Calculated properties

PBEsol+DMFT gives neutral interstitial Al (Alᵢ) in Ti₂Al₅ [I4/mmm] (35-atom cell) a maximum long-time d-shell magnetic moment in the paramagnetic phase of 0.238 μ_B and a largest instantaneous d-electron local moment of 1.715 μ_B.
HSE06 gives the (010) surface of Si5CGe4 [Cm] (3.7 Å film) a computed direct gap E_g,dir of 1.552 eV.
HLE16 gives a (110) slab of HfS [I4₁md] (17.9 Å film) an electron affinity χ of 3.37 eV.
PBEsol gives VCr₃ [Cmcm] a wavenumber of the lowest-lying optical phonon at the Brillouin zone centre (negative if imaginary) of 212.6 cm⁻¹.
r²SCAN predicts that a Ru dopant on a Pb site (Ru_Pb) (site 2 of 2) in Pb₃O₄ [Pbam] (1 in 12) has an energy of substitution of 2.28 eV.
r²SCAN predicts that a neutral Bi-on-Mg antisite defect (Bi_Mg) (4-fold site) in Mg₄PdBi [C2/c] (24-atom cell) (remark: doubtful: the result may have an error that comes from the set-up or the analysis) has a mean radial shift ⟨Δr⟩ of the defect's first neighbours (negative if inward) of -0.012 angstrom.
HSE06 gives a (010) slab of RbSnCl₃ [Amm2] (7.6 Å film) (remark: doubtful: the cells may differ in a second way, such as a distortion that only some of them made, so their differences needn't come from the stated change) a valence band maximum below the vacuum level of 6.12 eV.
PBEsol gives RbLiZnO2 [C2/m] an average electronic part of the relative permittivity of 3.638 and a long-wavelength index of refraction (isotropic average) of 1.907.
PBEsol predicts that the (110) surface of Co4CuGa5 [P4/mmm] (6.0 Å film) has a WF of 4.86 eV.
PBEsol+D3 predicts that RbAlS₂ [C2/c] has a m_h* (harmonic average over directions) of 1.377 m_0.
HSE06 gives a (010) slab of BaZnIn [C2/m] (7.5 Å film) a WF of 2.93 eV.
r²SCAN predicts that the (110) surface of Pt3Ni2Au [P4/mmm] (3.9 Å film) has a total magnetic moment per atom of 0.53 μ_B/atom.